Computed values

According to DFT-r2SCAN, the (02$\bar{2}$1) surface of RaSi$_4$O$_9$ (space group P321) (remark: perhaps lowered by a distortion) has a surface energy of 1.3 J/m².

According to DFT-HSE06, Zr4BN3 (space group Pm-3m) has a calculated band gap of 0.0 eV.

According to r2SCAN+rVV10, La$_3$SnO$_6$ (space group R$\bar{3}$) has a density of 6.04 g/cm³, an energy above competing phases of 121 meV/atom and a cohesive energy of 6.50 eV/atom.

At the r2SCAN+U level, MgV$_3$O$_6$ (space group P1) shows a volume of 11 Å³ per atom.

According to DFT-HSE06, Rb$_3$PdNb$_4$(PO$_4$)$_8$ (space group P1) (remark: the magnetic order is undecided) has a magnetic moment of 0.0 μB per atom.

According to r2SCAN+rVV10, Li$_2$ZnSnS$_4$ (space group Pc) has a shear modulus of 20 GPa and a Young's modulus of 52 GPa.

At the DFT-r2SCAN level, chromatite (calcium chromate) shows a shear modulus of 31 GPa and a Young's modulus of 82 GPa.

At the DFT-r2SCAN level, Zn$_{15}$RuO$_{12}$S$_4$ (space group Cm) shows a formation energy of -1.3 eV per atom.

At the DFT-r2SCAN level, the (11-20) surface of PrMg2Ni7Al2 (space group R-3m) (no spin) shows a work function of 3.8 eV.

At the DFT-r2SCAN level, the (211) surface of FePd$_8$ (space group I4/mmm) shows a surface energy of 1.8 J/m².

According to DFT-r2SCAN, monoclinic Mg2CdWO6 (space group P21) has a shear modulus of 75 GPa and a Young's modulus of 194 GPa.

At the r2SCANh level, manganese orthotellurate (space group R$\bar{3}$) shows a formation energy of -1.8 eV per atom.

At the the study of doping limits (r2SCAN, against HSE06's band edges) level, CdAsP (space group Pna2$_1$) shows a p-type doping limit above the valence-band top of -0.31 eV, a n-type doping limit below the conduction-band bottom of 0.03 eV and a lower doping limit of -0.31 eV.

At the the study of a defect (r2SCAN, against HSE06's band edges) level, an interstitial Cu atom ($\mathrm{Cu_{i}}$) in Al$_2$Si$_2$O$_7$ (space group C2/c) shows a defect's formation energy in mid-gap, under the growth that favours it of 2.42 eV and an interstitial's formation energy in mid-gap, from its element of 2.42 eV.

At the DFT-r2SCAN level, the (01$\bar{1}$5) surface of Fe$_2$Co$_2$Ga (space group R$\bar{3}$m) (slab: large) shows an adsorption energy of O by r2SCAN of -0.834 eV.

At the r2SCAN+rVV10 level, the (115) surface of Ti2AlGe3 (space group Amm2) shows a surface energy of 1.6 J/m².